DFT results

crystal	symmetry	method	result
Ba3Co(CN)3	P63/m	the study of doping limits (r2SCAN, against HSE06's band edges)	E_pin(p-type) − E_VBM -0.35 eV
BaCdO2	Pnma	the study of doping limits (r2SCAN, against HSE06's band edges)	E_pin(p-type) − E_VBM 0.41 eV
Al2CS	Pna2_1	the study of doping limits (r2SCAN, against HSE06's band edges)	E_pin(p-type) − E_VBM 1.12 eV; n-type doping limit below the CBM 0.35 eV
scotlandite (lead sulphite)	-	the study of doping limits (r2SCAN, against HSE06's band edges)	E_pin(p-type) − E_VBM 1.11 eV
Mg2Ge3O8	P4_332	the study of doping limits (r2SCAN, against HSE06's band edges)	E_pin(p-type) − E_VBM 2.45 eV
lanthanum zinc titanate (La2ZnTiO6)	P2_1/c	the study of doping limits (r2SCAN, against HSE06's band edges)	E_pin(p-type) − E_VBM 1.59 eV
BaGeTeO6	P-6c2	the study of doping limits (r2SCAN, against HSE06's band edges)	E_pin(p-type) − E_VBM 1.82 eV
NaLaTiO4	P4/nmm	the study of doping limits (r2SCAN, against HSE06's band edges)	E_pin(p-type) − E_VBM 1.71 eV
ordered K0.5Na0.5BiTi2O6	R3	the study of doping limits (r2SCAN, against HSE06's band edges)	E_pin(p-type) − E_VBM 2.33 eV
Zn2HfO4	P4_122	the study of doping limits (r2SCAN, against HSE06's band edges)	E_pin(p-type) − E_VBM 1.85 eV; n-type doping limit below the CBM 0.72 eV
Pr2WN4	Fddd	the study of doping limits (r2SCAN, against HSE06's band edges)	E_pin(p-type) − E_VBM 0.97 eV
Cs2Te3	Cmc21	the study of doping limits (r2SCAN, against HSE06's band edges)	E_pin(p-type) − E_VBM 0.04 eV
MgSnP2	I-42d	the study of doping limits (r2SCAN+rVV10, against HSE06's band edges)	E_pin(p-type) − E_VBM 0.65 eV; n-type doping limit below the CBM 0.244 eV
MgZn2S3	Imm2	the study of doping limits (r2SCAN, against HSE06's band edges)	E_pin(p-type) − E_VBM 0.00 eV; n-type doping limit below the CBM 0.15 eV; max(n-type doping limit below CBM, p-type doping limit above VBM) 0.15 eV
ordered InSb0.5P0.5	P-4m2	the study of doping limits (r2SCAN, against HSE06's band edges)	E_pin(p-type) − E_VBM -0.56 eV; n-type doping limit below the CBM -0.99 eV
tetragonal lead(II) titanate	P4mm	the study of doping limits (r2SCAN, against HSE06's band edges)	E_pin(p-type) − E_VBM 0.27 eV; n-type doping limit below the CBM 0.56 eV